Simulation summary

According to r2SCAN+rVV10, Cd-site Pb in hexagonal cadmium(II) sulfide has a distance between Pb and its nearest neighbor S in the +2 charge state of 2.51 Å and a Pb off-site displacement, q = +2 of 0.02 Å.
At the DD-RSH-CAM level, Sb-site Pb in stibnite antimony(III) sulfide (4c site, 6-fold coordinated by sulfur, average site–S distance 2.84 Å) shows a distance between Pb and its nearest neighbor S in the +1 charge state of 2.82 Å, a Pb off-site displacement, q = +1 of 0.59 Å, a distance between Pb and its nearest neighbor S in the -1 charge state of 2.81 Å and a Pb off-site displacement, q = -1 of 0.28 Å.